DFT results

C1 N1 Nb2 (space group #187), neutral N on the C site, 32-atom host supercell, chemical potentials taken from the elemental phases | SOGGA (remark: doubtful: it includes the strain energy of another functional's geometry) | formation energy: -1.65 eV
MoNi2Si3 (space group Pmc21), neutral Ni vacancy (next to 3 Mo, 2 Ni and 5 Si), 24-atom cell | r²SCAN | mean outward shift of the defect site's first shell of neighbours: -0.044 Å | largest shift of a host atom: 0.173 Å
ordered Mg0.25Cd0.75O (space group #65) | HSE | theoretical band gap: 1.33 eV
As1 Hf4 P2 Sb1 (space group #187) | r²SCAN | volume: 19.6 Å³ per atom